First-principles data

formula & space group & method & remark & formation energy per atom [eV/atom] \\
\hline
ordered W0.25Mo0.75Te0.25SSe0.75 & Pm & rev-vdW-DF2 & - & -0.8 \\
TaP & P-6m2 & PBE & doubtful: it includes the strain energy of another functional's geometry & -1.0 \\